1. low-density amorphous InGaZnO4 (5.53 g/cm³), O atom (bonded to 1 In, 1 Ga and 2 Zn; 3.78 Å from the defect) at an O vacancy holding two H (charge +2; as one H on metal and a hydroxyl; the missing O was bonded to 2 In and 1 Zn; nearest metals In at 2.1 Å, In at 2.1 Å, Zn at 2.6 Å, Zn at 3.6 Å and Zn at 3.6 Å): HSE06 on r2SCAN geometries (remark: such values missed their lab check; a learned potential made the glass) C_Q (e²qQ/h) of ¹⁷O 3.60 MHz